Simulation summary

InNbP2O8 (space group C2/m, no. 12), at 6 GPa / Hartree-Fock / median energy of optical excitations 15.55 eV
TeSe3O8 (space group Pm, no. 6), -1% uniaxial strain along [010] / r²SCAN+D3(BJ) / median energy of optical excitations 7.094 eV / strain energy E_s 0.718 meV per atom / uniaxial stress σ (positive in tension) -1.427 GPa
Sr2Ca2AsBiO (space group I4mm, no. 107), +3% biaxial strain in the (110) plane / PBEsol / median energy of optical excitations 3.296 eV / strain energy E_s 14.77 meV per atom / direction-averaged in-plane stress σ_ip (positive for tension) 2.922 GPa
LaSO (space group Cmce, no. 64) / r²SCAN / median energy of optical excitations 7.303 eV
GeZrO3 (space group P4mm, no. 99) / r²SCAN / median energy of optical excitations 6.706 eV
HfGeO4 (space group I4_1/a, no. 88), -1.2% biaxial strain in the (110) plane / r²SCAN / median energy of optical excitations 10.28 eV / strain energy E_s 3.872 meV per atom / direction-averaged in-plane stress σ_ip (positive for tension) -4.656 GPa
BiNbO4 (space group C2/c, no. 15) / PBEsol / median energy of optical excitations 5.845 eV
LaBi2O4Cl (space group P4/mmm, no. 123) / AM05 / median energy of optical excitations 6.042 eV
diamond cubic Si (space group Fd-3m, no. 227) / AM05 / median energy of optical excitations 3.735 eV / E − E(P43212) -123.2 meV per atom
SrSbAsO6 (space group P-31c) / r²SCAN / median energy of optical excitations 10.65 eV / energy relative to the P312 ordering -1.385 meV per atom
In3GaAl2As6 (space group Cm, no. 8), +2.4% biaxial strain in the (001) plane / vdW-DF-cx / median energy of optical excitations 3.085 eV / strain energy E_s 9.042 meV per atom / direction-averaged in-plane stress σ_ip (positive for tension) 2.319 GPa
Rb2SnH5F (space group I4mm, no. 107), +2.25% uniaxial strain along [100] / HSE06+BSE / median energy of optical excitations 6.257 eV
ilmenite-type MgSiO3, +3% biaxial strain in the (11-20) plane, other dimensions held / PBEsol / median energy of optical excitations 12.14 eV / strain energy E_s 20.69 meV per atom / direction-averaged in-plane stress σ_ip (positive for tension) 12.09 GPa
TlAu2PO4 (space group I-42m, no. 121), on the lattice of KAu2PO4 / PBEsol / median energy of optical excitations 4.445 eV
AuCl3 (space group P2_1/c, no. 14), +3% shear strain between [001] and [010] / r²SCAN+D3(BJ) / median energy of optical excitations 4.520 eV / strain energy E_s 0.927 meV per atom / shear stress component 0.379 GPa
Al4CO4 (space group Cmc2_1, no. 36), +4.5% shear strain between [010] and [100] / PBEsol / median energy of optical excitations 8.770 eV / strain energy E_s 4.755 meV per atom / shear stress component 2.726 GPa
SrSnO3 (space group Imma, no. 74), +1% biaxial strain in the (100) plane / r²SCAN / median energy of optical excitations 9.296 eV / strain energy E_s 2.508 meV per atom / direction-averaged in-plane stress σ_ip (positive for tension) 3.268 GPa
MgAs4O8 (space group P-1) / r²SCAN / median energy of optical excitations 7.274 eV
Ga2PN (space group Amm2, no. 38) / mTASK / median energy of optical excitations 5.840 eV
CaNbVO6 (space group Cm), +3% shear strain between [010] and [100] / r²SCAN / median energy of optical excitations 6.650 eV / strain energy E_s 1.931 meV per atom / shear stress component 1.577 GPa
KBaHgSb (space group P4/nmm, no. 129) / N12-SX / median energy of optical excitations 2.381 eV
SiO2 (space group Ama2, no. 40) / HSE06+BSE / median energy of optical excitations 11.79 eV
Ca3Mg2Cu2As4 (space group P-3m1) / LDA / median energy of optical excitations 2.910 eV
pyrochlore Bi2Sn2O7 (space group Fd-3m) / PBEsol / median energy of optical excitations 5.920 eV
Ga2Se3 (space group Pnma, no. 62), on the lattice of Sb2Se3 / r²SCAN+rVV10 / median energy of optical excitations 4.648 eV
PbMgSe2 (space group Pmmn, no. 59) / r²SCAN+rVV10 / median energy of optical excitations 3.682 eV
HfZrO6 (space group Pm) / rev-vdW-DF2 / median energy of optical excitations 8.671 eV
Mg2PN3 (space group Cmce) / r²SCAN / median energy of optical excitations 9.475 eV
Al5P2As3 (space group I-4m2, no. 119), at 1 GPa / RS-DDH / median energy of optical excitations 5.581 eV
Sr2Si3O8 (space group C2/m, no. 12) / r²SCAN / median energy of optical excitations 13.01 eV
Fr2NaLiSe2 (space group P-4m2, no. 115), -3% uniaxial strain along [100] / PBEsol / median energy of optical excitations 5.188 eV / strain energy E_s 2.479 meV per atom / uniaxial stress σ (positive in tension) -0.823 GPa
Ba2AgLiTe2F2 (space group P-4m2, no. 115), +2.25% shear strain between [001] and [100] / PBEsol / median energy of optical excitations 4.783 eV / strain energy E_s 1.110 meV per atom / shear stress component 0.662 GPa